Calculated properties

Crystal & Symmetry & System & Method & Remark & Result \\
\hline
SnPb$_{4}$S$_{4}$Te(11$\bar{2}$0) slab & R3m & t$_{film}$ = 8.5 Å & r²SCAN & - & VBM depth below vacuum 4.5 eV \\
GaBa$_{3}$O$_{5}$ & I4/mcm & neutral vacancy on the O sublattice (6-fold site), 36-atom supercell, elemental reference states & PBEsol & - & E$_{f}$ 0.4 eV \\
Ca2ZnGa6 & C2/m & neutral Ga interstitial, 36-atom cell, from the pure elements & PBEsol & doubtful: two programs disagree under PBEsol & E$_{f}$ 1.3 eV \\
In3Ga5Se5S3 & P3m1 & P substituting for Se (site 5 of 5), 1 in 15 & PET-OMat-S+D3(BJ) (machine-learned potential) & - & ΔE$_{sub}$ 1.8 eV \\
MnMg$_{2}$I$_{4}$Br$_{2}$ & C2/m & - & SevenNet-l3i5 (machine-learned potential) & doubtful: it includes the strain energy of another functional's geometry & ΔH$_{mix}$ relative to Mg$_{2}$MnI$_{6}$ (P$\bar{3}$1m) and Mg$_{2}$MnBr$_{6}$ (P$\bar{3}$1m) 7.275 meV atom⁻¹ \\
Zr7C2N5 & P-1 & neutral N vacancy (site 1 of 3), 28-atom cell & optB88-vdW & - & DOS near E$_{F}$ (about ±0.4 eV) 0.303 states/eV per atom \\
Ga$_{3}$NP$_{2}$(010) slab & Imm2 & t$_{film}$ = 10.9 Å & PBEsol+D3(BJ) & - & calculated smallest valence-to-conduction band gap at the same k-point 0.316 eV \\
Rh$_{3}$Si(101) slab & I4/mcm & t$_{film}$ = 8.6 Å & HSEsol & - & calculated energy gap 0.0 eV \\